Simulation summary

ordered Ba0.5Sr0.5CdHg (space group Imm2, No. 44) | rMS-RPBEl | electronic DOS in a window of about ±0.4 eV centered on the Fermi energy 0.659 states/eV per atom
Cd5SeTe4 (space group Imm2), (100) surface, 9.1 Å film | PBEsol | ionization potential (IP) 5.36 eV
magnesium aluminate spinel, Cu(Al), site fraction 1/16 | HSE06 | computed largest eigenvalue gap in the neighborhood of the Fermi level 3.641 eV | computed highest occupied to lowest unoccupied eigenvalue gap 3.172 eV | total spin moment m_s of the cell 2 μB | maximum atom-resolved spin moment 1.002 μB
CNNbTa (space group P3m1, No. 156), (11-20) surface, 8.9 Å thick film | r2SCAN | avg. NN distance r_NN 2.136 Å | extent of the slab's atomic coordinates along the surface normal 7.315 Å | min. internuclear distance 2.007 Å
WMoS4, sheet | r2SCAN+rVV10 | electron affinity χ 4.23 eV
Br5InTl4 (space group I4/m, No. 87), (100) surface, 10.3 Å thick film | PBEsol | computed energy band gap 2.10 eV
F6FeLiTl2 (space group Fm-3m, No. 225), neutral He(i), cell size N_atoms = 30 | HSE06 | computed largest eigenvalue gap in the neighborhood of the Fermi level 3.625 eV | computed highest occupied to lowest unoccupied eigenvalue gap 3.625 eV | total spin moment m_s of the cell 15 μB | maximum atom-resolved spin moment 4.263 μB
KTe2Tl (space group I4/mcm, No. 140), I(Te), site fraction 1/16 | r2SCAN (remark: doubtful) | energy of substitution -0.73 eV